DFT results

| compound | symmetry | system | method | result |
|---|---|---|---|---|
| Pb5SSeTe3 | #107 | uniaxial [001] strain of +1.6% | GFN1-xTB (tight binding) | energy relative to the unstrained cell 1.599 meV/atom; uniaxial stress, positive in tension 0.894 GPa |
| W3MoSe8 | #25 | +2% equibiaxial strain in (010) | GFN1-xTB (tight binding) | energy relative to the unstrained cell 8.826 meV/atom; mean in-plane stress, positive in tension 3.556 GPa |
| RuCoPtNi | #47 | - | GGA-PBE | density of states within about 0.2 eV of the Fermi level 1.546 states/eV per atom; spin polarisation near the Fermi level -7.02 %; largest spin moment on one atom 1.448 μB |
| Pt2Si | #194 | - | r²SCAN | density of states within about 0.2 eV of the Fermi level 0.385 states/eV per atom |